According to r2SCAN, Mg5Sn2Si2 (space group Cmce) has a states at Fermi level with spin-orbit coupling of 0.16 per eV per atom.

According to r2SCAN, RhPdPtCu (space group P4mm) has a states at Fermi level with spin-orbit coupling of 0.68 per eV per atom.

At the r2SCAN+rVV10 level, Ba3LaY2Te6 (space group C2/m) shows a states at Fermi level with spin-orbit coupling of 0.48 per eV per atom.

According to r2SCAN+U, Mn3Sb(PO4)6 (space group R3) has a states at Fermi level with spin-orbit coupling of 0.34 per eV per atom.